DFT results

## TiAu2(001) slab (I4/mmm, no. 139), top layer Au, then Ti
r2SCAN meta-GGA results
isotropic surface stress f (tensile positive): 3.3 N/m